Simulation summary

At the DFT (r2SCAN) level, a (100)-oriented NaLi2CrO4 surface [I-42m, No. 121] (10.0 Å thick film) shows a γ_surf of 0.72 J/m^2.

At the DFT (r2SCAN) level, the (010) surface of Y3RhNi [P21/m] (5.9 Å film) shows a γ_surf of 1.18 J/m^2.

At the hybrid DFT (HSE06) level, a (10-11)-oriented PdPt2Sb2 surface [R-3m, No. 166] (10.3 Å thick film) (remark: doubtful: it includes the strain energy of another functional's geometry) shows a γ_surf of 1.02 J/m^2.

According to vdW-DF-cx, a (010)-oriented Ru2CoNiGe4 surface [Cm, No. 8] (9.3 Å thick film) (remark: doubtful: it includes the strain energy of another functional's geometry) has a γ_surf of 1.91 J/m^2.

According to DFT (r2SCAN), a (10-10)-oriented VGaO3 surface [P63/mmc, No. 194] (5.5 Å thick film) (remark: doubtful) has a γ_surf of 1.20 J/m^2.

At the hybrid DFT (HSE06) level, the (010) surface of Mn2Co3Al [Cmmm] (11.9 Å film) (remark: doubtful: it includes the strain energy of another functional's geometry) shows a γ_surf of 1.65 J/m^2.

At the PBEsol+D3(BJ) level, a (001)-oriented CdGa2GeO6 surface [C2/c, No. 15] (5.2 Å thick film) (remark: doubtful: it includes the strain energy of another functional's geometry) shows a γ_surf of 1.19 J/m^2.

At the MACE-MPA-0 (machine-learned potential) level, a (110)-oriented orthorhombic NiGe surface [Pnma, No. 62] (7.2 Å thick film) shows a γ_surf of 1.35 J/m^2.

At the DFT (PBEsol) level, a (110)-oriented Cs2MnBr6 surface [Fm-3m, No. 225] (11.2 Å thick film) shows a γ_surf of 0.11 J/m^2.

According to DFT (r2SCAN), a (11-20)-oriented HfTeH2 surface [R3m, No. 160] (5.3 Å thick film) has a γ_surf of 0.61 J/m^2.

According to EAM (force field), a (0001)-oriented AuAl surface [P63/mcm, No. 193] (9.5 Å thick film) has a γ_surf of 0.88 J/m^2.

At the PET-OMat-S (machine-learned potential) level, the (11-20) surface of IrRhCoCu [P3m1] (6.6 Å film) shows a γ_surf of 2.29 J/m^2.

At the BEEF-vdW level, a (010)-oriented Ni5As2 surface [Ibam, No. 72] (11.2 Å thick film) (remark: doubtful: it includes the strain energy of another functional's geometry) shows a γ_surf of 1.46 J/m^2.

According to DFT (r2SCAN), the (010) surface of Ba2CN2I2 [C2/m] (7.1 Å film) has a γ_surf of 0.27 J/m^2.

According to HSEsol, a (100)-oriented Rh2Si surface [Pnma, No. 62] (10.7 Å thick film) (remark: doubtful: it includes the strain energy of another functional's geometry) has a γ_surf of 2.68 J/m^2.

According to DFT-LDA, the (001) surface of ZrBi [P4/nmm] (12.5 Å film) (remark: doubtful: it includes the strain energy of another functional's geometry) has a γ_surf of 0.40 J/m^2.

According to DFT (PBEsol), the (001) surface of Pd3PtGe2 [C2/c] (7.6 Å film) has a γ_surf of 1.41 J/m^2.

At the r2SCAN+rVV10 level, the (11-20) surface of ScRu2CoGa4 [R-3m] (10.6 Å film) (remark: doubtful: it includes the strain energy of another functional's geometry) shows a γ_surf of 1.81 J/m^2.

According to r2SCAN+SOC, a (100)-oriented Sc3GeN surface [P4/mbm, No. 127] (9.1 Å thick film) (remark: doubtful: it includes the strain energy of another functional's geometry) has a γ_surf of 1.42 J/m^2.

According to WC, a (110)-oriented Y3AgZn2 surface [P4/mmm, No. 123] (7.5 Å thick film) (remark: doubtful: it includes the strain energy of another functional's geometry) has a γ_surf of 1.36 J/m^2.

At the DFT (r2SCAN) level, a (010)-oriented Ag3AuS2 surface [Ibam, No. 72] (19.0 Å thick film) shows a γ_surf of 0.27 J/m^2.

At the hybrid DFT (HSE06) level, a (101)-oriented Fe5PtPd4 surface [P4/mmm, No. 123] (10.6 Å thick film) (remark: doubtful: it includes the strain energy of another functional's geometry) shows a γ_surf of 1.68 J/m^2.

At the DFT (r2SCAN) level, the (10-10) surface of Y3Rh2PdIn3 [P-62m] (6.5 Å film) shows a γ_surf of 1.36 J/m^2.

According to MACE-MPA-0 (machine-learned potential), a (110)-oriented LaPt3Al2 surface [Cmcm, No. 63] (12.7 Å thick film) has a γ_surf of 1.30 J/m^2.

According to DFT-LDA, a (100)-oriented Be2HgZn3S6 surface [C2, No. 5] (16.7 Å thick film) (remark: doubtful: it includes the strain energy of another functional's geometry) has a γ_surf of 0.80 J/m^2.

At the hybrid DFT (HSE06) level, the (110) surface of MgY2Se3 [I4/mmm] (11.2 Å film) (remark: doubtful: it includes the strain energy of another functional's geometry) shows a γ_surf of 0.48 J/m^2.

According to r2SCAN+D3(BJ)-ATM, a (101)-oriented tetragonal VIr surface (13.1 Å thick film) (remark: doubtful: it includes the strain energy of another functional's geometry) has a γ_surf of 2.65 J/m^2.

According to DFT (r2SCAN), a (110)-oriented Ti3CuZn2 surface [P4/mmm, No. 123] (7.8 Å thick film) has a γ_surf of 1.84 J/m^2.

At the DFT (PBEsol) level, a (11-20)-oriented CdSnO3 surface [R3c, No. 161] (5.5 Å thick film) shows a γ_surf of 1.05 J/m^2.

According to vdW-DF2, a (010)-oriented CaAu3Sn3 surface [P21/m, No. 11] (4.7 Å thick film) (remark: doubtful: it includes the strain energy of another functional's geometry) has a γ_surf of 0.52 J/m^2.

At the DFT (PBEsol) level, a (110)-oriented TiPd2Zn3 surface [P4mm, No. 99] (9.0 Å thick film) shows a γ_surf of 1.33 J/m^2.

According to PET-OMAD-S (machine-learned potential), a (11-20)-oriented SnGe4S2Te3 surface [R3m, No. 160] (4.1 Å thick film) has a γ_surf of 0.24 J/m^2.